formula & system & theory & remark & vacuum level offset between the modified and unmodified surfaces (modified minus unmodified), referenced to the bulk-like region of the slab [eV] \\
\hline
mixed H/Cl-terminated Ge(111), made from the one-H-per-top-Ge-atom surface by replacing 7.2 H per nm² with Cl & surface area of 1.25 nm² per cell & HSE06//r2SCAN+rVV10 & r2SCAN+rVV10 missed its lab check on level shifts & 1.78 \\
initially bare tetragonal SrTiO3(001), SrO-ended, after replacing 5.0 O per nm² by 2 Br each & 1.21 nm² cell & HSE06//r2SCAN+rVV10 & a rebuilt layer, which a real surface needn't reach & 2.29 \\
initially bare 4H-SiC(11-20) slab + 22.4 F nm⁻² & surface area of 1.07 nm² per cell & HSE06//r2SCAN+rVV10 & a rebuilt layer, which a real surface needn't reach; r2SCAN+rVV10 missed its lab check on level shifts & 1.78 \\
initially bare hexagonal La$_{2}$O$_{3}$(0001) after adsorption of 0.8 HF per nm² & surface area of 1.20 nm² per cell & RPBE//r2SCAN+rVV10 & a rebuilt layer, which a real surface needn't reach & -0.01 \\
GaN(10-10), with one OH on each top Ga and one H on each top N, after replacing 4.1 OH per nm² by F & 0.99 nm² cell & rev-vdW-DF2//r2SCAN+rVV10 & - & 0.99 \\
(001)-oriented anatase-phase TiO$_{2}$ with HCl adsorbed on its previously bare surface at an areal density of 0.8 nm⁻² & surface area of 1.28 nm² per cell & rev-vdW-DF2//r2SCAN+rVV10 & a rebuilt layer, which a real surface needn't reach; the starting surface has a lower form & 0.49 \\
β-Si$_{3}$N$_{4}$(10-10) with 4.5 NH$_{2}$ and 4.5 NH per nm², after replacing 0.8 NH$_{2}$ per nm² by F & surface area of 1.32 nm² per cell & r2SCAN+rVV10 & - & 0.21 \\
bare 2×2-reconstructed Si(111) containing adatoms and rest atoms, following chlorine adsorption to 11.7 × 10¹⁴ cm⁻² & surface area of 1.53 nm² per cell & rev-vdW-DF2//r2SCAN+rVV10 & a rebuilt layer, which a real surface needn't reach; r2SCAN+rVV10 missed its lab check on level shifts & 1.06 \\
initially bare rutile SnO2(110), after replacing 7.0 O per nm² by 2 Br each & 1.29 nm² cell & HSE06//r2SCAN+rVV10 & a rebuilt layer, which a real surface needn't reach; sensitive to the slab's thickness & -0.07 \\
HBr/Y$_{2}$O$_{3}$(111) (bixbyite phase, coverage 3.1 nm⁻², clean starting surface) & surface area of 1.94 nm² per cell & RPBE//r2SCAN+rVV10 & a rebuilt layer, which a real surface needn't reach & 0.47 \\
HCl/GaAs(110) (8.9 molecules nm⁻² adsorbed on the clean surface) & surface area of 1.35 nm² per cell & rev-vdW-DF2//r2SCAN+rVV10 & a rebuilt layer, which a real surface needn't reach; r2SCAN+rVV10 missed its lab check on level shifts & 0.39 \\
a rearranged form of bare monoclinic ZrO2(001), after adsorbing 11.2 HBr per nm² & 1.07 nm² cell & RPBE//r2SCAN+rVV10 & a rebuilt layer, which a real surface needn't reach & 0.99 \\
(10-10) surface of AlN, capped with one F per top-layer Al and one H per top-layer N, after removal of 3.2 N per nm² with 3 F put in place of each & surface area of 0.93 nm² per cell & rev-vdW-DF2//r2SCAN+rVV10 & a rebuilt layer, which a real surface needn't reach & 0.92 \\
H/β-Ga$_{2}$O$_{3}$(010) (reconstructed, no other adsorbates, H coverage 20.4 nm⁻²) & surface area of 1.37 nm² per cell & HSE06//r2SCAN+rVV10 & a rebuilt layer, which a real surface needn't reach & -1.52 \\
MgO(100), starting from the clean surface, with 5.7 O per nm² each exchanged for 2 Br & surface area of 1.41 nm² per cell & HSE06//r2SCAN+rVV10 & a rebuilt layer, which a real surface needn't reach & 2.49 \\
rearranged F-bearing amorphous Al$_{2}$O$_{3}$ surface in which 3.6 O atoms per nm² have each been replaced by 2 F & surface area of 1.11 nm² per cell & HSE06//r2SCAN+rVV10 & a rebuilt layer, which a real surface needn't reach; one patch of a glass that a learned potential made & -0.23 \\
rearranged OH-terminated amorphous Ta$_{2}$O$_{5}$ with 0.8 OH/nm² replaced by Br & surface area of 1.27 nm² per cell & RPBE//r2SCAN+rVV10 & one patch of a glass that a learned potential made; the starting surface has a lower form & 0.25 \\
α-quartz SiO2(10-10) with 7.6 vicinal silanols per nm², after replacing 0.8 OH per nm² by Cl & surface area of 1.31 nm² per cell & RPBE//r2SCAN+rVV10 & - & 0.07 \\
initially bare Cu2O(111), after adsorbing 7.3 HCl per nm² & 1.24 nm² cell & rev-vdW-DF2//r2SCAN+rVV10 & a rebuilt layer, which a real surface needn't reach & 0.21 \\
asymmetric-dimer Si$_{0.5}$Ge$_{0.5}$(100)-p(2×2) dosed from the pristine state to 3.3 adsorbed Cl per nm² & surface area of 1.23 nm² per cell & rev-vdW-DF2//r2SCAN+rVV10 & one random arrangement of the alloy; r2SCAN+rVV10 missed its lab check on level shifts & 0.64 \\
diamond(111), with one H on each top C atom, after adsorbing 18.3 O per nm² & 0.88 nm² cell & RPBE//r2SCAN+rVV10 & r2SCAN+rVV10 missed its lab check on level shifts & 1.85 \\
initially bare rutile GeO$_{2}$(110) surface at HF coverage of 3.7 nm⁻² & surface area of 1.07 nm² per cell & HSE06//r2SCAN+rVV10 & sensitive to the slab's thickness & -0.20 \\